Computed values

Q: What does PET-MAD-S 1.6 (machine-learned potential) give for B<sub>3</sub>PAsSb (Imm2, #44) (at a pressure of 6 GPa)?
A: The average lattice thermal conductivity at 300 K is 214.6 W/(m·K) and the κ<sub>l</sub>,avg (300 K, no isotope scattering) is 254.8 W/(m·K).

Task: estimate the LDA result for AlB2-type CaSi2 (P6/mmm) (at 2.5 GPa).
Answer: average DOS within approximately ±0.2 eV of the Fermi level 0.479 states/eV per atom and average band velocity magnitude at E<sub>F</sub> 6.423 10⁵ m/s

Task: estimate the r²SCAN result for ordered Ge<sub>0.125</sub>Si<sub>0.875</sub> (Cm, #8) (-2.4% biaxial strain in (001), no Poisson relaxation).
Answer: softest optical mode frequency at q = 0 (negative if unstable) 91.97 1/cm

Task: estimate the PBEsol result for TaWMo<sub>4</sub> (Cmmm, #65) (biaxial ε<sub>∥</sub> = -2%, (010) plane).
Answer: volume per atom 15.3 A^3/atom

Q: What does PBEsol give for HfMoZrCN2 (Cmcm)?
A: The volume per atom is 11.3 A^3/atom.

Q: What does SevenNet-0 (machine-learned potential) give for HfZr<sub>2</sub>Ir<sub>6</sub>Pt<sub>3</sub> (C2/m, #12)?
A: The enthalpy of formation is -0.81 eV atom⁻¹.

Task: estimate the HSE06 result for NiCu<sub>4</sub>Al<sub>5</sub> (P4/mmm, #123).
Answer: average DOS within approximately ±0.2 eV of the Fermi level 0.159 states/eV per atom

Q: What does HSE06 give for LuHOSe (P2<sub>1</sub>/m, #11)?
A: The calculated E<sub>g</sub> is 3.15 eV.

Task: estimate the PET-MAD-S 1.6 (machine-learned potential) result for ZrGa2Ge (P4/mmm) (remark: doubtful: it relaxed to a cell whose proportions differ from the given one's by over 8%; without LO-TO splitting).
Answer: highest Γ-point phonon frequency 223 1/cm

Task: estimate the PET-OMAD-S (machine-learned potential) result for HfWGaC (P-3m1, #164).
Answer: K<sub>0</sub> 168 GPa

Q: What does vdW-DF-cx give for ScNbO<sub>4</sub> (C2/m, #12)?
A: The electron effective mass m* is 0.99 m₀.

Task: estimate the r²SCAN result for SiC (Imm2) (at 4 GPa).
Answer: cell length a 3.050 Å, b lattice parameter 5.606 Å, unit-cell edge length c 5.175 Å, crystallographic density D<sub>x</sub> 3.010 g/cm³, average nearest-neighbour interatomic distance 1.742 Å and distance from carbon to the closest atom in its first coordination shell 1.617 Å
Measurements on SiC (moissanite, P63mc) at ambient pressure find a density of 3.22 g/cm³ (single crystal).

Task: estimate the TM result for CaCo<sub>2</sub>Si<sub>2</sub> (I4/mmm, #139) (in the unit cell of CaAg<sub>2</sub>Si<sub>2</sub>).
Answer: average DOS within approximately ±0.2 eV of the Fermi level 0.562 states/eV per atom, spin polarization P close to the Fermi level 13.79 % and largest atomic spin magnetic moment 0.576 μ_B

Q: What does r²SCAN give for ZrInSi2 (P4/mmm)?
A: The (ρλ)_c is 8.488 10⁻¹⁶ Ω m².

Q: What does PBEsol give for Ga2AlB2P5 (R3m)?
A: The elastic constant C<sub>33</sub> is 254.9 GPa, the elastic constant C<sub>44</sub> is 54.98 GPa, the polycrystalline Poisson's ratio ν (Hill average) is 0.241, the hardness (Vickers, empirical estimate) is 9.851 GPa, the polycrystalline longitudinal sound velocity is 7.468 km/s and the aggregate shear-wave velocity V<sub>S</sub> is 4.361 km/s.

Q: What does HSE06 give for Al<sub>2</sub>LaCu (F-43m, #216) (in the unit cell of Mg<sub>2</sub>LaCu)?
A: The calculated E<sub>g</sub> is 0.00 eV.

Q: What does PET-OMat-S (machine-learned potential) give for Sr2FeAuP2 (P-6m2) (remark: not the ground state)?
A: The volume per atom is 22.6 A^3/atom.

Task: estimate the MACE-MPA-0 (machine-learned potential) result for ordered Ge<sub>0.375</sub>Si<sub>0.625</sub> (R3m, #160).
Answer: softest optical mode frequency at q = 0 (negative if unstable) 63.24 1/cm

Q: What does PBEsol give for ordered Cs<sub>0.5</sub>Rb<sub>0.5</sub>Br (P-6m2, #187) ((3+3) SL)?
A: The average ε<sub>∞</sub> is 2.648, the isotropically averaged refractive index n(λ → ∞) is 1.627 and the Δn (n<sub>e</sub> − n<sub>o</sub>) is 0.040.

Task: estimate the PET-OMat-S (machine-learned potential) result for ScGaAlN3 (P3m1).
Answer: enthalpy of formation -1.03 eV atom⁻¹

Task: estimate the HSE06 result for WTiSi<sub>2</sub> (P4mm, #99).
Answer: calculated E<sub>g</sub> 0.00 eV

Task: estimate the rVV10 result for InBr<sub>2</sub>Cl (P1, #1).
Answer: enthalpy of formation -1.16 eV atom⁻¹

Task: estimate the r²SCAN result for V5Mo2 (R-3m) (remark: without LO-TO splitting).
Answer: highest Γ-point phonon frequency 287 1/cm

Task: estimate the r²SCAN result for chalcopyrite ZnSiP<sub>2</sub> (biaxial ε<sub>∥</sub> = +1%, (001) plane).
Answer: E<sub>strained</sub> − E<sub>unstrained</sub> 1.678 meV per atom and average in-plane stress (σ<sub>xx</sub> + σ<sub>yy</sub>)/2 (tensile > 0) 1.452 GPa

Q: What does MS2 give for NbPt<sub>4</sub> (I4/m, #87)?
A: The average DOS within approximately ±0.2 eV of the Fermi level is 1.046 states/eV per atom.

Q: What does PET-OMat-S (machine-learned potential) give for SrMgRh<sub>2</sub>Ge<sub>2</sub> (P-3m1, #164)?
A: The Voigt–Reuss–Hill shear modulus is 43.21 GPa, the E<sub>VRH</sub> is 108.7 GPa, the elastic constant C<sub>11</sub> is 167.1 GPa, the elastic constant C<sub>12</sub> is 62.29 GPa, the elastic constant C<sub>13</sub> is 32.85 GPa and the elastic constant C<sub>33</sub> is 107.2 GPa.

Task: estimate the HSE06 result for Pd<sub>3</sub>Pt<sub>2</sub>AuIn<sub>6</sub> (Immm, #71).
Answer: volume per atom 17.9 A^3/atom

Q: What does PBEsol give for CdZn<sub>2</sub>In<sub>2</sub>O<sub>6</sub> (R3m, #160) (biaxial ε<sub>∥</sub> = -3%, (11-20) plane) (remark: doubtful: two programs disagree under PBEsol)?
A: The E<sub>strained</sub> − E<sub>unstrained</sub> is 12.06 meV per atom.

Task: estimate the MS-PBEl result for YPtAuAg (I-4m2).
Answer: average DOS within approximately ±0.2 eV of the Fermi level 0.379 states/eV per atom and average band velocity magnitude at E<sub>F</sub> 5.673 10⁵ m/s

Q: What does MS-PBEl give for α-Ti (P6<sub>3</sub>/mmc, #194)?
A: The average DOS within approximately ±0.2 eV of the Fermi level is 0.975 states/eV per atom and the average band velocity magnitude at E<sub>F</sub> is 3.036 10⁵ m/s.

Task: estimate the PBEsol result for ordered Sr<sub>0.5</sub>Ca<sub>0.5</sub>S (P4/mmm, #123) (biaxial ε<sub>∥</sub> = +1.5%, (001) plane).
Answer: volume per atom 25.2 A^3/atom

Task: estimate the PET-OMat-S (machine-learned potential) result for Sr3In2As4 (C2/m).
Answer: enthalpy of formation -0.81 eV atom⁻¹